{"formula": "an O vacancy near the interface of SiO2 on Si0.75Ge0.25(110) strained to Si", "case": "3.4 Å into the amorphous SiO2 from interface 2, at a site bonded to 2 Si", "xc": "DFT-HSE06", "remark": "one site in one model; a metastable level; the carrier is trapped on other atoms nearby; its rebonding leaves an atom further out short of a bond; this method missed its lab check", "trap energy E_T − E_v in Si0.75Ge0.25 band-edge reference, vertical transition +1 → +2 [eV]": 0.03, "relaxation energy after the vertical transition from charge +1 to +2 [eV]": 0.14, "total mass-weighted displacement, +2/+1 [amu^½ Å]": 2.7}